AuCuHg₂Si₂ in F222, at 10 GPa | PBE | N(E) within ~0.2 eV of E_F 0.340 states/eV per atom
ScFeRh in Imma, +3% biaxial strain in the (001) plane | PW91 | N(E) within ~0.2 eV of E_F 0.762 states/eV per atom | spin polarization P close to the Fermi level -10.38 % | largest atomic spin magnetic moment 2.516 Bohr magnetons
ZrMnGa2 in Cmmm | PBEsol | N(E) within ~0.2 eV of E_F 0.609 states/eV per atom | spin polarization P close to the Fermi level 1.99 % | largest atomic spin magnetic moment 2.729 Bohr magnetons
MoReS2Te2 in P3m1, -1.5% biaxial strain in the (0001) plane | optB88-vdW | N(E) within ~0.2 eV of E_F 0.417 states/eV per atom
W₂B in I4/mcm, -3% biaxial strain in the (001) plane, other dimensions held | PW91 | N(E) within ~0.2 eV of E_F 0.524 states/eV per atom
PbSi₃C₂Ge₂ in Amm2 | PBE | N(E) within ~0.2 eV of E_F 0.244 states/eV per atom
RuCo₂PtAl₄ in Cmmm, -1.5% biaxial strain in the (001) plane, other dimensions held | LDA | N(E) within ~0.2 eV of E_F 0.333 states/eV per atom | strain-induced change in total energy 8.634 meV atom⁻¹ | mean biaxial stress (tension positive) -7.958 GPa
fcc Ir in Fm-3m, at 20 GPa | r2SCAN | N(E) within ~0.2 eV of E_F 0.824 states/eV per atom | Fermi velocity averaged over the Fermi surface 8.579 10⁵ m/s | temperature of fusion (T_fus) 3189 K; vs expt.: Ir (fcc, Fm-3m) at ambient pressure: melting point = 2720 K
WMoN in I41md, +2% uniaxial strain along [110], other dimensions held | PBE | N(E) within ~0.2 eV of E_F 0.625 states/eV per atom | strain-induced change in total energy 7.856 meV atom⁻¹ | stress along the uniaxial loading direction (positive for tension) 10.11 GPa
HfWTe₈ in P422, -2.25% biaxial strain in the (001) plane | revPBE | N(E) within ~0.2 eV of E_F 0.280 states/eV per atom
NaLiFe₂P₂ in P4mm | PBEsol | N(E) within ~0.2 eV of E_F 0.448 states/eV per atom
InBP₂ in P3m1 | PBEsol | N(E) within ~0.2 eV of E_F 0.142 states/eV per atom